First-principles data

Calculations on orthorhombic CeCsBr4 [Cmcm] with hybrid DFT (HSE06) yield a calculated bandgap energy of 4.7 eV.
Calculations on Ba7Au4Zn [Cm] with DFT (r2SCAN) yield a calculated bandgap energy of 0.0 eV.
Calculations on monoclinic CeSO5H [P21/c] with hybrid DFT (HSE06) yield a calculated bandgap energy of 4.6 eV.
Calculations on orthorhombic Ga2Au2Sc5 [Cmce] with DFT (r2SCAN) yield a calculated bandgap energy of 0.0 eV.
Calculations on Zr2Sb2S7 [Imm2] with hybrid DFT (HSE06) yield a calculated bandgap energy of 1.6 eV.
With DFT (r2SCAN), we obtain for cubic NiCoTiHf [F-43m] a calculated bandgap energy of 0.0 eV.
With hybrid DFT (HSE06), we obtain for cubic LuNaFr2I6 [Fm-3m] a calculated bandgap energy of 4.4 eV.
With r²SCAN+rVV10, we obtain for rhombohedral VNb3AgS8 [R3m] a calculated bandgap energy of 0.0 eV.
Calculations on trigonal BiPt2Te [P-3m1] with r²SCAN+rVV10 yield a calculated bandgap energy of 0.0 eV.
With hybrid DFT (HSE06), we obtain for triclinic C34H30O8 [P-1] a calculated bandgap energy of 2.9 eV.
With hybrid DFT (HSE06), we obtain for ErHBr2 [R3m] (remark: 4f levels left out) a calculated bandgap energy of 4.7 eV.
Calculations on Al4(P2S6)3 [C2] with hybrid DFT (HSE06) yield a calculated bandgap energy of 3.2 eV.
Calculations on triclinic AuO2F4 [P-1] with hybrid DFT (HSE06) yield a calculated bandgap energy of 1.2 eV.
Calculations on tetragonal InCuCl4 [I-4] with r²SCAN+rVV10 yield a calculated bandgap energy of 1.4 eV.
Calculations on trigonal ordered Ge0.5Si0.5O2 [P3121] with hybrid DFT (HSE06) yield a calculated bandgap energy of 6.5 eV.
Calculations on monoclinic PaHoBa2Sb4 [P2/m] with hybrid DFT (HSE06) (remark: 4f levels left out) yield a calculated bandgap energy of 0.3 eV.